Calculated properties

In the lab, Fe5Si3 (P63/mcm) shows a density of 6.55 g/cm³ (hexagonal). Fe5Si3 (P63/mcm, #193) was studied in r2SCAN, where its density equals 6.61 g/cm³, its energy above competing phases equals -2 meV/atom, its cohesive energy equals 4.91 eV/atom and its states at Fermi level equals 0.56 per eV per atom.
TlAuS2 (P2/c, #13) was studied in r²SCAN+rVV10, where its density equals 7.63 g/cm³, its energy above competing phases equals 61 meV/atom and its cohesive energy equals 3.26 eV/atom.
P3N3Br6Cl2 (Cm) was studied in r²SCAN+D4, where its density equals 2.92 g/cm³ and its energy above competing phases equals 82 meV/atom.
ScMn9Si6 (Amm2) was studied in r2SCAN, where its density equals 5.62 g/cm³, its energy above competing phases equals 31 meV/atom, its cohesive energy equals 4.23 eV/atom and its states at Fermi level equals 0.56 per eV per atom.
Within r2SCAN, NaMnAsPO7 (P1, #1) is found to have a density of 3.87 g/cm³, an energy above competing phases of 10 meV/atom and a cohesive energy of 4.76 eV/atom.
CsFeF6 (R-3, #148) was studied in r2SCAN, where its density equals 3.78 g/cm³, its energy above competing phases equals -132 meV/atom and its cohesive energy equals 3.73 eV/atom.
MnTcF6 (R-3, #148) was studied in r²SCAN+U, where its density equals 3.92 g/cm³.
Within PBE, Ca2CuO2Br2 (I4/mmm) is found to have a density of 3.80 g/cm³, an energy above competing phases of 0 meV/atom, a cohesive energy of 4.24 eV/atom and a states at Fermi level of 0.12 per eV per atom.
Within r²SCAN+rVV10, SnBiAsTe (R3m, #160) is found to have a density of 7.43 g/cm³, an energy above competing phases of 4 meV/atom, a cohesive energy of 3.05 eV/atom and a states at Fermi level of 0.04 per eV per atom.
Nb3S5 (Cm, #8) was studied in PBE, where its density equals 4.78 g/cm³, its energy above competing phases equals 67 meV/atom, its cohesive energy equals 5.63 eV/atom and its states at Fermi level equals 0.42 per eV per atom.
As measured, HfAl (amorphous) has a density of 8.34 g/cm³ (mechanically alloyed powder, hot pressed to full density). Within r2SCAN, HfAl (Pm-3m, #221) is found to have a density of 9.19 g/cm³, a cohesive energy of 5.21 eV/atom and a states at Fermi level of 0.84 per eV per atom.
silver vanadium oxide (C2/m, #12) was studied in PBE, where its density equals 3.31 g/cm³, its energy above competing phases equals 17 meV/atom and its cohesive energy equals 5.52 eV/atom.